monoclinic Al2In3P3Sb2 (No. 8) was studied in N12-SX, where its computed bandgap equals 0.43 eV.
hexagonal Al3Zn4 (No. 176) was studied in DFT-r2SCAN, where its volume per atom equals 15.3 Å3/atom.
A neutral vacant Co site (Va_Co) (site 2 of 3) in hexagonal PdCo7 (No. 187) (24-atom cell, Co-rich) was studied in PET-OMat-S (machine-learned potential), where its formation enthalpy equals 1.58 eV.
The (11-20) surface of Sr2PtAl (R3m) (4.3 Å film) was studied in optB88-vdW (remark: doubtful), where its density of states within about 0.2 eV of the Fermi energy equals 0.616 states/eV per atom.
Within DFT-r2SCAN, a Cd atom occupying a Mg lattice site (Cd_Mg) (site 2 of 3) in monoclinic Mg9Ca2Ba (No. 12) (1 in 27) is found to have a substitutional energy of -0.43 eV.
trigonal LuLi2KSb2 (No. 164) was studied in DFT-r2SCAN, where its cell parameter a equals 4.633 Å and its lattice constant c equals 8.629 Å.
Within DFT-PBEsol, the (10-11) surface of Co2Cu2Al (R-3m) (8.8 Å film) is found to have a γ_surf of 1.82 J/m².
Within DFT-PBEsol, RbK4CuSb2 (R-3m) is found to have a hole effective mass (harmonic mean over directions) of 0.848 mₑ, a Voigt–Reuss–Hill shear modulus of 5.45 GPa, a Young's modulus (Voigt–Reuss–Hill average) of 14.76 GPa, an elastic constant C11 of 32.74 GPa and an elastic constant C12 of 12.34 GPa.
Hf substituting for Mg in MgC2 (P42/mnm) (1 in 16) was studied in evGW0@r2SCAN, where its computed width of the largest electronic gap close to EF equals 2.548 eV and its computed E_gap (HOMO-LUMO) equals 1.548 eV.
Cl substituting for O (4-fold site) in orthorhombic LaTiO3 (Pnma) (1 in 24) was studied in r2SCAN+D3(BJ)-ATM (remark: doubtful: it includes the strain energy of another functional's geometry), where its substitutional energy equals 5.19 eV.
Within DFT-r2SCAN, a Mn atom occupying a Mg lattice site (Mn_Mg) (10-fold site) in rhombohedral SnAuMg4 (No. 166) (1 in 16) (remark: doubtful) is found to have a total spin magnetic moment of the cell of 3.681 μB.
a (001)-oriented triclinic Cu2NiLa surface (No. 2) (6.0 Å film) was studied in HSE12s, where its density of states within about 0.2 eV of the Fermi energy equals 0.764 states/eV per atom.
Within DFT-r2SCAN, a Cd atom occupying a Ga lattice site (Cd_Ga) (site 2 of 5) in monoclinic Ga5In3P7As (No. 8) (1 in 10) is found to have a cell parameter a of 27.27 Å, a b lattice parameter of 3.987 Å, a lattice constant c of 6.942 Å, an average distance from the impurity site to the 4 nearest atoms of 2.533 Å and a ΔV/V (per-atom volumes) of 1.269 %.
Within DFT (LDA), a (11-20)-oriented trigonal Zn3CdSe2Te2 surface (No. 156) (10.5 Å film) (remark: doubtful: it includes the strain energy of another functional's geometry) is found to have a γ_surf of 0.27 J/m².
a (110)-oriented tetragonal Zr5Sc4 surface (No. 139) (20.2 Å film) was studied in DFT-r2SCAN, where its nearest-neighbor distance averaged over all atoms equals 3.110 Å, its extent of the slab's atomic coordinates along the surface normal equals 18.10 Å and its shortest interatomic distance equals 2.983 Å.
Within WC, a Ni atom occupying an Al lattice site (Ni_Al) in rhombohedral AlLaO3 (25% Ni) is found to have a total spin magnetic moment of the cell of 1 μB and a highest spin moment of any atom of 0.754 μB.
Within DFT-HSE06, orthorhombic Zn3Pt4Mn (No. 47) is found to have a formation energy of -0.75 eV per atom.
monoclinic Pd3Mg2Sb (No. 12) was studied in DFT (LDA), where its density of states within about 0.4 eV of the Fermi energy equals 0.338 states/eV per atom.
Measurements on undoped SnS2 (P-3m1) find a band gap of 2.2 eV (298 K, direct). A Na atom occupying a Sn lattice site (Na_Sn) in tetragonal SnS2 (No. 141) (1 in 8) was studied in DD-r2SCANH (remark: doubtful: the run may have ended in a false, metastable or unconverged electronic or spin state), where its computed width of the largest electronic gap close to EF equals 1.396 eV, its computed E_gap (HOMO-LUMO) equals 0.000 eV, its total spin magnetic moment of the cell equals 0.000 μB and its highest spin moment of any atom equals 0.000 μB.
A neutral Nb vacancy (next to 1 Al and 13 Nb) in Nb8Al (Fmmm) (36-atom cell, Al-rich) was studied in DFT-HSE06 (remark: doubtful: it includes the strain energy of another functional's geometry), where its formation enthalpy equals 3.08 eV.
Mo2O2ICl7 (P1) was studied in r2SCAN+rVV10, where its density equals 3.433 g cm⁻³, its nearest-neighbor distance averaged over all atoms equals 2.131 Å, its cell parameter a equals 6.286 Å, its b lattice parameter equals 6.496 Å, its lattice constant c equals 7.935 Å and its mean Cl NN distance equals 2.300 Å.
monoclinic Ag3Au8 (No. 12) was studied in EAM (force field), where its lowest zone-centre optic mode frequency (negative when imaginary) equals 40.00 1/cm.
Within DFT-r2SCAN, the (101) surface of ThCuPO (P4/nmm) (10.5 Å film) is found to have a density of states within about 0.2 eV of the Fermi energy of 0.073 states/eV per atom.
monoclinic Nb2TaP3 (No. 8) was studied in DFT-HSE06, where its computed E_gap (HOMO-LUMO) equals 0.000 eV.
Within DFT-r2SCAN, tetragonal NbHf4N5 (No. 87) is found to have a formation energy of -1.75 eV per atom.
a (001)-oriented tetragonal Ti5Se4 surface (No. 87) (6.9 Å film) was studied in DFT-PBEsol, where its density of states within about 0.2 eV of the Fermi energy equals 1.144 states/eV per atom.
Within DFT-HSE06, a (100)-oriented orthorhombic TaScO4 surface (No. 31) (5.9 Å film) is found to have a γ_surf of 0.54 J/m².
Mn4Pd8MgInBi2 (C2/m) was studied in DFT-r2SCAN, where its density of states within about 0.4 eV of the Fermi energy equals 0.364 states/eV per atom, its spin polarization near EF equals -10.48 %, its highest spin moment of any atom equals 4.343 μB and its mixing enthalpy with respect to R-3m Mn2Pd4InBi and R-3m Mn2Pd4MgBi equals -1.041 meV atom⁻¹.
Within vdW-DF-C09, an Ag atom occupying an Au lattice site (Ag_Au) in rhombohedral AuCo2Si4 (No. 166) (1 in 4) (remark: doubtful: it includes the strain energy of another functional's geometry) is found to have a substitutional energy of 0.59 eV.
a (100)-oriented orthorhombic Ba4AsBr5 surface (No. 71) (4.9 Å film) was studied in DFT-r2SCAN, where its ionisation energy equals 3.83 eV.
Within DFT-r2SCAN, a Fe atom occupying a W lattice site (Fe_W) in tetragonal Al5WNbTi (No. 123) (1 in 4) is found to have a substitutional energy of -0.77 eV.
Within r2SCAN+rVV10, a neutral Cr-on-Pt antisite defect (Cr_Pt) in orthorhombic Pt2Cr (No. 69) (36-atom cell, Cr-rich) (remark: doubtful: it includes the strain energy of another functional's geometry) is found to have a formation enthalpy of -0.06 eV.